| formula | system | theory | result |
|---|---|---|---|
| pair of neutral Sn and Hg atoms in vacuum | lowest electronic state found, spin-unrestricted | scalar-relativistic r2SCAN | ⟨S²⟩ value at R = 2.6 Å 2.01 |
| an isolated pair of neutral Y and Pd atoms | lowest electronic state found, spin-unrestricted | scalar-relativistic r2SCAN | ⟨S²⟩ value at R = 2.2 Å 0.77 |
| pair of neutral Kr and In atoms in vacuum | lowest electronic state found, spin-unrestricted | scalar-relativistic r2SCAN | ⟨S²⟩ value at R = 2.2 Å 0.76; ⟨S²⟩ value at R = 2.4 Å 0.76; ⟨S²⟩ value at R = 2.6 Å 0.76; ⟨S²⟩ value at R = 2.8 Å 0.76; ⟨S²⟩ value at R = 3 Å 0.76; ⟨S²⟩ value at R = 3.25 Å 0.76 |
| pair of neutral Li and Se atoms in vacuum | lowest electronic state found, spin-unrestricted | scalar-relativistic r2SCAN | ⟨S²⟩ value at R = 0.8 Å 0.76; ⟨S²⟩ value at R = 0.9 Å 0.76; ⟨S²⟩ value at R = 1 Å 0.76; ⟨S²⟩ value at R = 1.1 Å 0.75; ⟨S²⟩ value at R = 1.2 Å 0.75; ⟨S²⟩ value at R = 1.3 Å 0.75 |